Computed values

crystal	space group	case	functional	remark	result
solid Ru(C9H12)(C10H8) (C9H12 has SMILES C1=CC2CC=CC(C1)C2, C10H8 has SMILES c1ccc2ccccc2c1)	-	molecular crystal, sp. gr. P-1, Z(primitive) = 2	r2SCAN+rVV10//rev-vdW-DF2	the same calculation in rev-vdW-DF2 missed its lab check on differences between like compounds; melting and decomposition are ignored	log10 of the vapor pressure in Pa (25 °C) -5.4; log10 of the vapor pressure in Pa (100 °C) -1.1; log10 of the vapor pressure in Pa (150 °C) 1.0; log10 of the vapor pressure in Pa (200 °C) 2.5; sublimation temperature at a vapor pressure of 1 Torr 459 K
β-Si3N4(0001) with 6.0 NH2 and 6.0 NH per nm²	-	Si atom (in ClHSi; bonded to H and Cl, and to N of the surface) of the adsorbed product of the step N-SiH2Cl* + H → N-SiHCl* + H2 (earlier: SiH2Cl2 binds at N-H and loses Cl as HCl), coverage 0.67 per nm²	r2SCAN on r2SCAN+rVV10 geometries	the product may have lower forms	Bader charge of Si (ground state) 2.12 e; local spin moment of Si (ground state) 0.28 μB
an isolated pair of neutral N and In atoms	-	lowest electronic state found, positive if the In end is positive	scalar-relativistic r2SCAN	-	dipole moment (0.15 Å apart) -0.08 D; dipole moment (0.2 Å apart) 0.32 D; dipole moment (0.25 Å apart) 0.33 D; dipole moment (0.3 Å apart) 0.08 D; dipole moment (0.35 Å apart) -0.41 D; dipole moment (0.4 Å apart) -1.21 D
a-In–Ga–Zn–O with cation ratio In:Ga:Zn = 1:3:2	-	Ga atom (bonded to 4 O; 3.05 Å from the defect) at an O vacancy holding two H (charge 0; as two H on metals; the missing O was bonded to 1 Ga and 3 Zn; nearest metals Ga at 1.8 Å, Zn at 2.0 Å, Zn at 2.2 Å, Zn at 2.2 Å and Ga at 3.0 Å)	HSE06 on r2SCAN geometries	such values missed their lab check; a learned potential made the glass	quadrupole coupling C_Q of ⁷¹Ga 16.7 MHz
O on N's site in a stack of amorphous Al2O3 between TiN(001) electrodes	-	in the electrode's outer plane at interface 1, at a site bonded to 1 Al + 5 Ti, 8.6×10¹³ per cm²	HSE06	one site in one model	Bader charge of the O atom -1.59 e
Mo(cyclo[CCHCHCHCH])(CH2CHCH2)(CO)2 surface species on (321)-oriented molybdenum	-	-	RPBE//rev-vdW-DF2	the same calculation in rev-vdW-DF2 missed its lab check	formation energy (against Mo(s), CH4(g), H2O(g) and H2(g)) 11.17 eV
reaction 8/7 MoSi2(s) + MoBr4(g) → 3/7 Mo5Si3(s) + SiBr4(g)	-	-	r2SCAN+rVV10//rev-vdW-DF2	this method missed its lab check, putting depositions too far uphill	electronic reaction energy -1.45 eV; reaction free energy with each gas at 1 bar (200 °C) -1.31 eV; reaction free energy with each gas at 1 bar (300 °C) -1.28 eV; reaction free energy with each gas at 1 bar (400 °C) -1.25 eV
monoclinic HfO2	P2_1/c, #14	niobium substitutional on hafnium (NbHf), spin-polarized, total moment 0 μB at charge state +1 and 1 μB at charge state 0	HISS	the host also self-traps holes; such values missed their lab check	emission width at 0 K (hole capture at charge 0) 0.59 eV
acetylacetone (enol) adsorbed on chlorinated rutile TiO2(110), with 2.6 terminal Cl and 2.6 bridging Cl per nm²	-	adsorbed as the whole molecule, 0.87 per square nanometre	rev-vdW-DF2//r2SCAN+rVV10	not checked against measurements; depends on the slab's thickness	adsorption energy (negative if bound) -1.26 eV
Nb	Im-3m	Si on Nb's site	PBEsol	this method missed its lab check	isotropic principal value of the elastic dipole (positive if it expands the crystal) -6.1 eV
the aqueous cleavage of the Si-C bond of Si(CH2SiH3)2(OH)-CH2SiH3 (a cluster model of SiC or SiCO) by water	-	3 further explicit waters, in pure water, direct path with no adduct	ωB97M-V/C-PCM//B3LYP-D4	this method missed its lab check; the change with temperature is unreliable	log10 of the Eyring rate per bond in s⁻¹ (80 °C, in pure water) -16.1; log10 of the Eyring rate per bond in s⁻¹ (160 °C, in pure water) -12.2
isolated Zn⁰–Pd⁰ atom pair	-	lowest-energy spin-unrestricted solution found	scalar-relativistic r2SCAN	-	net number of unpaired spins (0.8 Å apart) 0.00; net number of unpaired spins (0.9 Å apart) 0.00; net number of unpaired spins (1 Å apart) 0.00; net number of unpaired spins (1.1 Å apart) 0.00; net number of unpaired spins (1.2 Å apart) 0.00; net number of unpaired spins (1.3 Å apart) 0.00
reaction Si(CH3)(N(C(CH3)(NCH(CH3)2))(CH(CH3)2))* → iPr-amd* + SiCH3* on Co(0001)	-	iPr-amd: N,N'-diisopropylacetamidinate	harmonic transition-state theory on r2SCAN+rVV10//rev-vdW-DF2	the same calculation in rev-vdW-DF2 missed its lab check on barriers; its magnetic state may differ from rev-vdW-DF2's	log10 of the forward rate constant in s⁻¹ (200 °C) 9.8; log10 of the forward rate constant in s⁻¹ (300 °C) 10.3; log10 of the forward rate constant in s⁻¹ (400 °C) 10.6; log10 of the backward rate constant in s⁻¹ (300 °C, per site at unit coverages) 7.3
single Ir adatom on Ir(111) under 3% biaxial tensile strain	-	-	PBEsol	the same calculation in r2SCAN+rVV10 missed its lab check on metal adatoms	adsorption energy from the free atom (negative if bound) -6.780 eV
H⁻ production by DEA to gas-phase Co(O)H with CoO as the neutral fragment	-	-	PBE0-D3(BJ)//ωB97X-D3(BJ)	not checked against measurements; the double hybrid and the other functionals disagree	thermochemical threshold energy at 0 K 1.88 eV
amorphous phase of InGaZnO4 (270 K/ps quench)	-	O atom (bonded to 2 In and 1 Zn; 2.84 Å from the defect) at an O vacancy (charge 0; the missing O was bonded to 2 In and 1 Ga; nearest metals Ga at 1.7 Å, In at 2.0 Å, In at 2.5 Å, Zn at 2.9 Å and In at 3.0 Å)	r2SCAN	not checked against measurements; a learned potential made the glass; with the core hole its sign may differ	initial-state O 1s binding-energy shift (relative to its element's mean in the defect-free film) -0.07 eV; initial-state O 1s binding-energy shift (relative to the same atom without the defect) -0.05 eV
rutile GeO2	P4_2/mnm, #136	fluorine at an interstitial site (F(i)), at the energy minimum of the migration path	HSE06	a rival form or path lies close; not checked against measurements	relaxation volume (charge +1, Fermi level at the valence band top) 11.9 Å³; relaxation volume (charge +1, Fermi level at the conduction band bottom) 20.4 Å³
bixbyite In2O3	Ia-3	Sc on In's site, charge +1, spin 1/2, on the In site with 6 O at a mean 2.19 Å, about C1 symmetry, nucleus: In with 5 O at 2.08 to 2.19 Å, 2.52 Å from the atom with the most spin	DD-PBE0 on HSE06 geometries	the isotropic part lacks core polarization	isotropic ¹¹⁵In hyperfine coupling a -244 MHz; axial ¹¹⁵In hyperfine coupling b (A∥ = a + 2b) -3.50 MHz
α-cristobalite SiO2(101) with 4.9 single silanols per nm²	-	Cl atom (in Cl2H2NZr; bonded to Zr; one of 2 alike) of the adsorbed product of the step O-ZrCl3* + NH3 → O-ZrCl2(NH2)* + HCl (earlier: ZrCl4 binds at O-H and loses Cl as HCl), coverage 0.61 per nm²	r2SCAN+rVV10	the product may have lower forms	bond length Cl-Zr 2.35 Å; height above the adsorbate-free surface's top heavy atom 2.9 Å
amorphous In-Ga mixed oxide with a molar In-to-Ga ratio of 2:1	-	Ga atom (neighbours O at 1.84, 1.88 and 1.89 Å; nearest metal Ga at 3.13 Å; 1.81 Å from the defect) with the most spin in its sphere at an O vacancy (charge +1; the missing O was bonded to 2 In and 2 Ga; nearest metals Ga at 1.8 Å, In at 2.5 Å, Ga at 2.6 Å, In at 2.8 Å and Ga at 3.4 Å)	LAK on r2SCAN geometries	not checked against measurements; a learned potential made the glass; it may ionize in a larger cell; the isotropic part lacks core polarization; this form is never the stable one in HSE06	isotropic ⁶⁹Ga hyperfine coupling 2661 MHz; principal ⁶⁹Ga hyperfine value (smallest in size) 2587 MHz; principal ⁶⁹Ga hyperfine value (middle in size) 2588 MHz; principal ⁶⁹Ga hyperfine value (largest in size) 2809 MHz
shorted BaTiO3-based FeCAP (P4mm phase, (001) orientation) with Ir(001) electrodes	-	17 cation planes thick, ending in BaO, fcc Ir strained to fit the film, abrupt single-domain model, planes counted from the interface that the polarization points away from	r2SCAN+rVV10	not checked against measurements	density of states at the Fermi level in cation plane 7 1.4e-05 per eV per cation; density of states at the Fermi level in cation plane 8 6.2e-05 per eV per cation; density of states at the Fermi level in cation plane 9 4.4e-07 per eV per cation; density of states at the Fermi level in cation plane 10 3.2e-06 per eV per cation; density of states at the Fermi level in cation plane 11 6.1e-08 per eV per cation; density of states at the Fermi level in cation plane 12 2.3e-05 per eV per cation
NiSi	Pnma, #62	platinum substitutional on silicon (PtSi)	r2SCAN	not checked against measurements	formation energy relative to that of Pt's most stable site (extreme Ni-rich limit, where a native defect costs no energy) 0.23 eV; formation energy relative to that of Pt's most stable site (extreme Si-rich limit, where a native defect costs no energy) 4.44 eV; formation energy relative to that of Pt's most stable site (chemical potentials midway between their two extremes) 2.33 eV
amorphous Al2O3 surface with an OH density of 7.2 nm⁻²	-	reaction benzotriazole → C6H4N3* + H* (by N-H scission), in-plane cell area 1.11 nm²	r2SCAN+rVV10	this method missed its lab check on barriers; a higher saddle may lie on the way; includes a surface proton's move; one patch of a glass that a learned potential made; other bonds change too; the slab has a lower form	activation barrier (from the adsorbed state) 0.54 eV
w-Al0.75Sc0.25N:Gd with Gd at 8.33% of cation sites	-	stress-free, one Al32Sc12Gd4N48 SQS, homogeneous ferroelectric reversal along the path through the layered-hexagonal nonpolar reference	r2SCAN	the same calculation in r2SCAN+rVV10 missed its lab check; real films switch at far lower fields	intrinsic coercive field from the path's steepest slope (forward) 18.8 MV/cm; intrinsic coercive field from the path's steepest slope (backward) 17.8 MV/cm